Sr<sub>2</sub>GaNbO<sub>6</sub> (Fm-3m); PBE0; high-frequency dielectric constant 4.13; wavenumber of the lowest optical phonon at the Γ point -94 cm-1; frequency of the highest optical mode at the Γ point (LO–TO splitting included) 868 cm-1
LaGa<sub>2</sub>AlN<sub>4</sub> (P3<sub>1</sub>21); r2SCAN; high-frequency dielectric constant 6.09; wavenumber of the lowest optical phonon at the Γ point 75 cm-1; frequency of the highest optical mode at the Γ point (LO–TO splitting included) 781 cm-1; average polar-mode frequency ⟨ω⟩ 244 cm-1
SrMgZnN<sub>2</sub> (P3m1); r2SCAN; high-frequency dielectric constant 6.32; wavenumber of the lowest optical phonon at the Γ point 131 cm-1; frequency of the highest optical mode at the Γ point (LO–TO splitting included) 569 cm-1
SrMn(CO<sub>3</sub>)<sub>2</sub> (R32); HSE06, on the structure from r2SCAN+U; high-frequency dielectric constant 2.72
LiAlTiO<sub>4</sub> (Imma); HSEsol; high-frequency dielectric constant 3.68; wavenumber of the lowest optical phonon at the Γ point 45 cm-1; frequency of the highest optical mode at the Γ point (LO–TO splitting included) 828 cm-1
GaGeSi<sub>3</sub>As (P2<sub>1</sub>2<sub>1</sub>2<sub>1</sub>); r2SCANh; high-frequency dielectric constant 11.17; wavenumber of the lowest optical phonon at the Γ point 57 cm-1; frequency of the highest optical mode at the Γ point (LO–TO splitting included) 493 cm-1
Sr<sub>2</sub>Zr<sub>7</sub>O<sub>16</sub> (R-3); r2SCAN; high-frequency dielectric constant 4.47; wavenumber of the lowest optical phonon at the Γ point 107 cm-1; frequency of the highest optical mode at the Γ point (LO–TO splitting included) 774 cm-1; average polar-mode frequency ⟨ω⟩ 264 cm-1
SrSi(BO<sub>3</sub>)<sub>2</sub> (R-3); r2SCAN; high-frequency dielectric constant 2.92; wavenumber of the lowest optical phonon at the Γ point 140 cm-1; frequency of the highest optical mode at the Γ point (LO–TO splitting included) 1432 cm-1
Y2Zr2O7 (Fd-3m); r2SCAN; high-frequency dielectric constant 4.37; wavenumber of the lowest optical phonon at the Γ point 53 cm-1; frequency of the highest optical mode at the Γ point (LO–TO splitting included) 778 cm-1; average polar-mode frequency ⟨ω⟩ 137 cm-1; minimum principal static dielectric constant ε<sub>s</sub>,min 40.2
HfSi<sub>2</sub>O<sub>6</sub> (C2); r2SCAN; high-frequency dielectric constant 2.57; wavenumber of the lowest optical phonon at the Γ point 75 cm-1; frequency of the highest optical mode at the Γ point (LO–TO splitting included) 1151 cm-1
AcAlN<sub>2</sub> (P2<sub>1</sub>2<sub>1</sub>2<sub>1</sub>); r2SCAN; high-frequency dielectric constant 6.21; wavenumber of the lowest optical phonon at the Γ point 59 cm-1; frequency of the highest optical mode at the Γ point (LO–TO splitting included) 791 cm-1; average polar-mode frequency ⟨ω⟩ 179 cm-1
Li<sub>2</sub>BiInS<sub>4</sub> (P2/c); r2SCAN; high-frequency dielectric constant 9.15; minimum optical vibrational frequency 50 cm-1; frequency of the highest optical mode at the Γ point (LO–TO splitting included) 328 cm-1; maximum principal refractive index n<sub>max</sub> 3.17; mean Born dynamical charge on In 4.91 e